Computed values

Crystal, Symmetry, Theory, Computed band gap [eV]
LiAsBr4, C2/m, HSE06, 2.7